First-principles data

step in which adsorbed HCOOH and adsorbed F react to give adsorbed HCOO and adsorbed HF on Mo(110) by RPBE//rev-vdW-DF2 (remark: not checked against measurements) -> reaction energy at infinite separation of the adsorbed species 0.40 eV
clean Ru(0001) surface, reaction Ru(tmm)(CO)3 → Ru(tmm)(CO)2* + CO* (Ru(tmm)(CO)3 = tricarbonyl(trimethylenemethane)ruthenium) at a full inhibitor layer of trichloro(propyl)silane (bound by Si(nPr)Cl3 → SiC3H7Cl* + 2 Cl*; 1.3 per nm²), 1.57 nm² cell by rev-vdW-DF2//r2SCAN+rVV10 (remark: not checked against measurements; the inhibitors move aside, over an unknown barrier) -> energy of the adsorbed products relative to the separated reactants -3.03 eV
W(110) with 3.5 F per nm² on its terrace, etch step *WF + *F → WF2(g) (the W is an adatom, and takes F from the terrace), 1.13 nm² cell by r2SCAN+rVV10 (remark: not checked against measurements; its electronic state is in doubt) -> reaction energy to the separated products 6.36 eV, energy to desorb the gaseous product 6.55 eV, energy to desorb the gaseous product from its lowest-energy adsorbed form found 6.61 eV
amorphous SiO2 film surface with an areal OH density of 4.1/nm², reaction [C2F3O2]* + Ru(EtCp)2 → EtCp* + [C2F3O2]Ru(EtCp) (Ru(EtCp)2 = bis(ethylcyclopentadienyl)ruthenium) at a full inhibitor layer of CF3COOH (bound by CF3COOH + OH* → C2O2F3* + H2O; 3.4 per nm²), 1.45 nm² cell by HSE06-D3(BJ)//r2SCAN+rVV10 (remark: not checked against measurements; one patch of a glass that a learned potential made; the slab has a lower form) -> energy of the adsorbed products relative to the separated reactants 2.46 eV, overall energy change of reaction from isolated reactants to isolated products 2.43 eV
ring-opening reaction of cyclo[CCCH(O)CHCHCH]* to adsorbed CHCHCHCCCHO over Rh(211) by rev-vdW-DF2 (remark: not checked against measurements) -> reaction energy at infinite separation of the adsorbed species -0.16 eV